LAK ΔSCF on r2SCAN geometries predicts that a Ga atom (neighbours O at 1.81, 1.89, 2.01 and 2.15 Å; H at 1.67 Å; nearest metal Zn at 3.11 Å; 1.67 Å from the defect) at an O vacancy holding one H (charge -1; as H on metal; the missing O was bonded to 1 In and 2 Ga; nearest metals Ga at 1.7 Å, Ga at 1.8 Å, In at 2.5 Å, Ga at 3.4 Å and Zn at 3.4 Å) in amorphous InGaZnO4 cooled from the melt at 270 K/ps (remark: not checked against measurements; a learned potential made the glass; metals trap two of the electrons, and in HSE06 such forms are almost never as stable as charge +1; includes a lasting rearrangement of the glass; without the cell's charged background, about 0.2 eV higher per unit of positive charge) has a core-level Ga 2p binding-energy shift (relative to its element's mean in the defect-free film) of 0.09 eV.
r2SCAN ΔSCF gives an interstitial carbon atom (C_i) in β-gallium oxide (charge +4, atom: Ga with 6 O at 1.84 to 2.36 Å, 2.6 Å from the defect) (remark: such values missed their lab check, which had only other elements) a core-level Ga 2p binding-energy shift (relative to the same site in the perfect crystal) of 2.33 eV, a core-level Ga 2p binding-energy shift (relative to the mean over Ga's sites in the perfect crystal) of 2.28 eV, an initial-state part of the Ga 2p shift (relative to the same site in the perfect crystal) of 2.39 eV and a final-state (screening) part of the Ga 2p shift (relative to the same site in the perfect crystal) of -0.06 eV.
HSE06 ΔSCF on r2SCAN geometries predicts that a Ga atom (with a share of the trapped electrons; neighbours O at 1.92, 1.93 and 1.96 Å; nearest metal Ga at 2.58 Å; 1.51 Å from the defect) at an O vacancy (charge 0; the missing O was bonded to 2 Ga and 1 Zn; nearest metals Ga at 1.5 Å, Ga at 1.6 Å, Zn at 2.1 Å, Zn at 3.4 Å and Ga at 3.5 Å) in amorphous In-Ga-Zn oxide (In:Ga:Zn = 1:2:1) (remark: not checked against measurements; a learned potential made the glass) has a core-level Ga 2p binding-energy shift (relative to its element's mean in the defect-free film) of 0.00 eV.
r2SCAN ΔSCF predicts that the silicon-hydrogen pair (Si_As–H_i) in zincblende gallium arsenide (charge 0, atom: Ga with 1 Si at 2.38 Å and 3 As at 2.46 Å, 2.4 Å from the defect) (remark: such values missed their lab check, which had only other elements; one k-point can split like atoms by about 0.3 eV) has a core-level Ga 2p binding-energy shift (relative to the perfect crystal) of -0.30 eV, an initial-state part of the Ga 2p shift (relative to the perfect crystal) of -0.25 eV and a final-state (screening) part of the Ga 2p shift (relative to the perfect crystal) of -0.05 eV.
PBEsol ΔSCF on HSE06 geometries predicts that a Ga atom (bonded to 4 O at 1.88 to 2.15 Å and 1 N at 2.04 Å; bonded to the added N; 1.1 Å into the amorphous InGaZnO4 from the interface) at an O vacancy with added N (charge +1; 0.1 Å into the amorphous InGaZnO4 from the interface) in a stack of amorphous Al2O3 on amorphous InGaZnO4 (remark: atoms' shifts narrowly missed their lab check; one small model of the interface; includes a wider rearrangement of the stack) has a core-level Ga 2p binding-energy shift (relative to the mean line inside the amorphous InGaZnO4 without the defect) of 0.41 eV, an initial-state part of the Ga 2p shift (relative to the mean line inside the amorphous InGaZnO4 without the defect) of 0.43 eV and a final-state (screening) part of the Ga 2p shift (relative to the mean line inside the amorphous InGaZnO4 without the defect) of -0.02 eV.
HSE06 ΔSCF on r2SCAN geometries gives a Ga atom (neighbours O at 1.88, 1.94, 1.97 and 1.98 Å; H at 1.68 Å; nearest metal Ga at 2.81 Å; 1.68 Å from the defect) at interstitial H (charge -1; as H on metal; nearest metals Ga at 1.7 Å, Ga at 2.0 Å, Ga at 2.5 Å, Zn at 2.9 Å and Ga at 3.1 Å) in amorphous Ga-Zn oxide (Ga:Zn = 5:1) (remark: not checked against measurements; a learned potential made the glass; usually not the lowest form at this charge; without the cell's charged background, about 0.2 eV higher per unit of positive charge) a core-level Ga 2p binding-energy shift (relative to its element's mean in the defect-free film) of -0.31 eV.
r2SCAN ΔSCF gives the boron-gallium pair (B_Ga–Ga_i) in alpha-gallium nitride (charge +1, atom: Ga with 1 B at 1.93 Å and 3 N at 1.93 Å, 1.9 Å from the defect) (remark: such values missed their lab check, which had only other elements) a core-level Ga 2p binding-energy shift (relative to the perfect crystal) of 0.37 eV, an initial-state part of the Ga 2p shift (relative to the perfect crystal) of 0.62 eV and a final-state (screening) part of the Ga 2p shift (relative to the perfect crystal) of -0.25 eV.
LAK ΔSCF on r2SCAN geometries predicts that a Ga atom (with a share of the trapped electrons; neighbours O at 1.88, 1.90 and 1.96 Å; nearest metal In at 2.73 Å; 1.24 Å from the defect) at an O vacancy (charge 0; the missing O was bonded to 1 In and 2 Ga; nearest metals Ga at 1.2 Å, In at 1.9 Å, Ga at 2.1 Å, Ga at 3.3 Å and Zn at 3.4 Å) in amorphous indium gallium zinc oxide with an atomic ratio of In:Ga:Zn = 2:1:2 (remark: not checked against measurements; a learned potential made the glass; it may ionize in a larger cell) has a core-level Ga 2p binding-energy shift (relative to its element's mean in the defect-free film) of -0.96 eV.
HSE06 ΔSCF gives a Ga atom (bonded to 3 N at 1.87 to 1.89 Å; 0.0 Å from the defect's centre; 1.1 Å into the GaN from the interface at the Ga face (0001) of GaN) at a Ga dangling bond (backed by three N) (charge +1; 1.1 Å into the GaN from the interface at the Ga face (0001) of GaN) in a stack of GaN capped with SiO2 on its polar surfaces (remark: atoms' shifts narrowly missed their lab check; one small model of the interface) a core-level Ga 2p binding-energy shift (relative to the mean line inside the GaN without the defect) of 1.42 eV.